First-principles data

(011) Sr2IrTaO6 surface (P21/c) | r2SCAN (remark: may be polar) | E_surf 1.63 J m⁻²
(10-12) YTaN2 surface (P63/mmc) | r2SCAN | E_surf 1.87 J m⁻²
(0001) Re3RuO surface (P-3m1) | r2SCAN | E_surf 0.04 J m⁻²
(01-18) CaLaAlGeO6 surface (R3) | r2SCAN | E_surf 1.46 J m⁻²
(001) LuW2Mo surface (P4/nmm) | r2SCAN | E_surf 0.78 J m⁻²
Pt2MnAl (I4/mmm), (213) surface | r2SCAN | E_surf 1.70 J m⁻²
(0001) AlNbO3 surface (P-6m2) | r2SCAN (remark: may be polar) | E_surf 1.79 J m⁻²
(100) Cu2TaPdTe4 surface (P-42m) | r2SCAN | E_surf 0.39 J m⁻²
(20-1) Ru2Ir2Si3P surface (P21/c) | r2SCAN | E_surf 1.78 J m⁻²
AgAu2TaTe4 (P-42c), (112) surface | r²SCAN+rVV10 | E_surf 0.51 J m⁻²
(1-21) MnPdAu surface (P1) | r2SCAN | E_surf 1.24 J m⁻²
(110) Rb2CdO2 surface (I4/mmm) | r2SCAN | E_surf 0.19 J m⁻²
(101) Ca5Pd24Ag3 surface (Cmm2) | r2SCAN | E_surf 1.40 J m⁻²
KAlO(TeO3) (Cmc21), (010) surface | r2SCAN | E_surf 0.38 J m⁻²
(102) CuNbS3 surface (Pnma) | r2SCAN | E_surf 0.30 J m⁻²
(11-22) SrMoN2 surface (P63/mmc) | r2SCAN | E_surf 1.07 J m⁻²